First-principles data

- Al9Cu6MgTb2 in P6/mmm: PBEsol (remark: 4f moments left out) magnetic moment 0.0 μB per atom
- ClPSi in P3m1: r2SCAN magnetic moment 0.0 μB per atom
- LiHo2O3 in Immm: r2SCAN (remark: 4f moments left out) magnetic moment 0.0 μB per atom
- C2F21Hf6N4Rb in Cm: r²SCANh magnetic moment 0.0 μB per atom
- Ca2O8Ti3 in Cmmm: r²SCAN+rVV10 magnetic moment 0.0 μB per atom
- MgTaN2 in R-3m: r2SCAN magnetic moment 0.0 μB per atom
- ZnBe3Se4 in I-42m: r2SCAN magnetic moment 0.0 μB per atom
- YCuGa6 in P4/mmm: r2SCAN magnetic moment 0.0 μB per atom
- BeSc2Si3 in P6/mmm: r²SCAN+rVV10 magnetic moment 0.0 μB per atom
- AuCa2P in R-3m: HSE06 magnetic moment 0.0 μB per atom
- CaAl3SiCON3 in R3m: r2SCAN magnetic moment 0.0 μB per atom
- delafossite CuGaO2 in R-3m: r2SCAN magnetic moment 0.0 μB per atom